First-principles data

formula & symmetry & case & method & remark & result \\
\hline
RbHgBiCl$_{6}$ & P312 & - & GGA-PBEsol & - & second-order elastic constant C$_{44}$ 5.17 GPa; highest zone-center phonon frequency of the computed cell 243.8 cm^-1; ν$_{VRH}$ 0.346; speed of sound (longitudinal, polycrystalline) 2.198 km s⁻¹; aggregate shear-wave velocity V$_{S}$ 1.067 km s⁻¹; θ$_{D}$^el 110.8 K \\
MoSTe & C2/m & - & r2SCAN+rVV10 & - & N(E) within ~0.2 eV of E$_{F}$ 0.331 states/eV per atom \\
MoSi2-type Au$_{2}$Al & - & +3% biaxial strain in the (110) plane & r2SCAN+SOC & doubtful & E(ε) − E(0) 13.28 meV per atom \\
LaCuO$_{3}$ & R$\bar{3}$c & -1.5% biaxial strain in the (10-10) plane & r²SCAN & - & lowest zone-center optical phonon frequency (negative if imaginary) 72.75 cm^-1 \\
Mn2CdSi & P4/mmm & - & GGA-PBEsol & - & N(E) within ~0.2 eV of E$_{F}$ 0.579 states/eV per atom; mean Fermi speed 3.650 10⁵ m/s; spin polarization P close to the Fermi level -40.53 %; maximum atom-resolved spin moment 2.247 Bohr magnetons \\
SrCaHf2N4 & P4mm & - & r²SCAN & - & volume per atom 16.2 Å3/atom \\
Ba2SeH2 & I4/mmm & -1% biaxial strain in the (100) plane & HSE & - & lowest zone-center optical phonon frequency (negative if imaginary) 72.72 cm^-1 \\
SnPb$_{2}$O$_{4}$ & P1 & +4.5% biaxial strain in the (001) plane & r2SCAN+rVV10 & - & unit-cell edge length a 5.290 Å; b-axis length 6.106 Å; unit-cell edge length c 8.037 Å; mass density 7.694 g/cc; average nearest-neighbor distance 2.117 Å; min. Pb–1NN distance 2.130 Å \\